{"compound": "the reaction MoO2(acac)2(g) + 2 N2H4(g) → Mo(s) + 4 HCN(g) + 6 CO(g) + 9 H2(g)", "system": "acac: acetylacetonate", "method": "optB88-vdW//rev-vdW-DF2", "remark": "this method missed its lab check, putting depositions too far uphill", "electronic reaction energy [eV]": 14.78, "reaction free energy with each gas at 1 bar (200 °C) [eV]": 1.38, "reaction free energy with each gas at 1 bar (300 °C) [eV]": -0.88, "reaction free energy with each gas at 1 bar (400 °C) [eV]": -3.15}